Ca3Zn5Ge (Ima2) / DFT-r2SCAN / crystal density: 4.67 g cm⁻³ / energy relative to competing phases: 7 meV/atom / E$_{coh}$: 2.36 eV atom⁻¹ / electronic density of states at the Fermi level N(E$_F$): 0.42 per eV per atom
Th$_3$Pt$_3$Sb$_4$ (No. 160) / r²SCAN+rVV10 / crystal density: 10.23 g cm⁻³ / energy relative to competing phases: 331 meV/atom / E$_{coh}$: 5.80 eV atom⁻¹
MnPdAs (P21/m) / DFT-r2SCAN / crystal density: 8.35 g cm⁻³ / energy relative to competing phases: 110 meV/atom / E$_{coh}$: 3.75 eV atom⁻¹ / electronic density of states at the Fermi level N(E$_F$): 0.49 per eV per atom
copper germanium telluride (No. 44) / DFT-r2SCAN / crystal density: 6.01 g cm⁻³ / energy relative to competing phases: 10 meV/atom / E$_{coh}$: 3.20 eV atom⁻¹ / electronic density of states at the Fermi level N(E$_F$): 0.16 per eV per atom; vs expt.: Cu2GeTe3 (cubic, F-43m): density = 6.14 g/cm³
antiperovskite La$_3$AlN / DFT-r2SCAN / crystal density: 5.73 g cm⁻³ / energy relative to competing phases: -65 meV/atom / E$_{coh}$: 4.92 eV atom⁻¹ / electronic density of states at the Fermi level N(E$_F$): 0.46 per eV per atom
Sc$_3$MgAu$_2$In$_3$ (No. 189), spin polarisation off / DFT-r2SCAN / crystal density: 7.99 g cm⁻³ / E$_{coh}$: 3.68 eV atom⁻¹ / electronic density of states at the Fermi level N(E$_F$): 0.571 per eV per atom
Ti$_2$CO (No. 12) / DFT-r2SCAN / crystal density: 5.15 g cm⁻³ / energy relative to competing phases: 13 meV/atom / E$_{coh}$: 6.90 eV atom⁻¹ / electronic density of states at the Fermi level N(E$_F$): 0.26 per eV per atom
clinopyroxene manganese metagermanate / DFT-r2SCAN / crystal density: 4.93 g cm⁻³ / energy relative to competing phases: -8 meV/atom / E$_{coh}$: 5.02 eV atom⁻¹; vs expt.: MnGeO3 (orthopyroxene (enstatite type), Pbca): density = 4.777 g/cm³ (X-ray lattice constants)
orthorhombic sodium chromate / DFT-PBE / crystal density: 2.68 g cm⁻³ / energy relative to competing phases: -164 meV/atom / E$_{coh}$: 4.65 eV atom⁻¹; vs expt.: density = 2.72 g/cm³ (orthorhombic, 298 K), cohesive energy = 2950.1 kJ/mol, or 4.368 eV per atom (298 K)
LaTh$_2$C$_2$ (No. 164) / r²SCAN+rVV10 / crystal density: 8.88 g cm⁻³ / energy relative to competing phases: 70 meV/atom / E$_{coh}$: 6.75 eV atom⁻¹ / electronic density of states at the Fermi level N(E$_F$): 0.62 per eV per atom
ScTi$_2$Zn$_2$ (No. 139) / DFT-PBE / crystal density: 5.23 g cm⁻³ / energy relative to competing phases: 21 meV/atom / E$_{coh}$: 3.61 eV atom⁻¹ / electronic density of states at the Fermi level N(E$_F$): 0.82 per eV per atom
gadolinium fluorosulfide (No. 129) / DFT-r2SCAN / crystal density: 6.86 g cm⁻³ / energy relative to competing phases: -38 meV/atom / E$_{coh}$: 5.93 eV atom⁻¹; vs expt.: density = 6.85 g/cm³ (tetragonal PbFCl type, X-ray density)